First-principles data

Calculations on a Zn atom (bonded to 4 O; 2.99 Å from the defect) at interstitial H (charge -1; as a hydroxyl; nearest metals Ga at 2.4 Å, Zn at 2.5 Å, Zn at 2.5 Å, Zn at 2.6 Å and Zn at 3.0 Å) in amorphous Ga-Zn-O with Ga:Zn = 1:2 with r2SCAN meta-GGA (remark: such values missed their lab check; a learned potential made the glass; it may ionize in a larger cell; metals trap two of the electrons, and in HSE06 such forms are almost never as stable as charge +1) yield a quadrupole coupling C_Q of ⁶⁷Zn of -16.0 MHz and a field-gradient asymmetry η of 0.29. With rev-vdW-DF2, we obtain for acac* + N2H4* → Hacac* + NH2NH* on Ir(211) (Hacac: acetylacetone (enol), acac: acetylacetonate) (remark: not checked against measurements) a reaction energy (each species adsorbed separately) of 0.07 eV. With ωB97M-V/SMD//B3LYP-D4 with 12 explicit outer waters and a learned potential's vibrations, we obtain for the aqueous conversion of [Ru(C10H12N2O8)(H2O)]⁻ (octahedral, doublet, ligand bound by 2 amine N and 3 carboxyl O) to [Ru(C10H12N2O8)]⁻ (octahedral, doublet, ligand bound by 2 amine N and 4 carboxyl O) (balanced by liquid water; ligand, in any protonation state: ethylenediaminetetraacetate) (remark: not checked against measurements; unsure by about 10 kJ/mol; a structure keeps a stray imaginary mode) a standard Gibbs energy change at 25 °C of 9.0 kJ/mol. Calculations on a C atom (bonded to H, C and S; one of 2 alike) of intact adsorbed thiophene on hydroxylated monoclinic HfO2(-111), with 2.3 terminal OH and 2.3 bridging OH per nm² (coverage 0.76 per nm²) with r2SCAN ΔSCF on r2SCAN+rVV10 geometries (remark: its lab check passed, but had no case like this) yield a core-level C 1s binding energy (from the vacuum level of the adsorbate-free surface, calibrated to one measured line) of 290.06 eV. Calculations on a wurtzite-phase AlN(0001) layer between two rhodium (001) contacts held at the same potential (single-domain film of 8 cation layers, abrupt interfaces, fcc-Rh coherently strained to the film) with LDA on r2SCAN+rVV10 geometries (remark: the same calculation in r2SCAN+rVV10 missed its lab check; includes any change in the interface's bonding) yield a change in the electron barrier on polarization switching (pointing away from the electrode minus toward it) of 0.08 eV. Calculations on the F-Au pair (F_{i}–Au_{Si}) in diamond cubic Si (charge 0, spin 1, about Cs symmetry, nucleus: Si with 4 Si at 2.35 to 2.37 Å, 3.83 Å from the atom with the most spin, mean of 2 alike) with PBEsol on HSE06 geometries (remark: the ground state is unsure) yield a net spin on the atom (in its Voronoi cell) of 0.011 electrons. Calculations on the reaction CH3CH(CH3)NC* + O* → CH3CH(CH2)NC* + OH* on Ni(111) with harmonic transition-state theory on optB88-vdW//rev-vdW-DF2 (remark: the same calculation in rev-vdW-DF2 missed its lab check on barriers) yield a log10 of the forward rate constant in s⁻¹ (200 °C, per site at unit coverages) of -3.6, a log10 of the forward rate constant in s⁻¹ (300 °C, per site at unit coverages) of -0.8, a log10 of the forward rate constant in s⁻¹ (400 °C, per site at unit coverages) of 1.1 and a log10 of the backward rate constant in s⁻¹ (300 °C, per site at unit coverages) of 4.9. Calculations on B randomly substituted for Si in NiSi (space group Pnma, no. 62) (defect-to-lattice-site ratio 12.0:100, corresponding to 24% of the silicon positions) with r2SCAN on PBEsol geometries (remark: a cell changed shape, which a film might not allow) yield a rough share of the projected density of states at the Fermi level (on Ni) of 82 %, a rough share of the projected density of states at the Fermi level (on Si) of 13 % and a rough share of the projected density of states at the Fermi level (on B) of 5 %.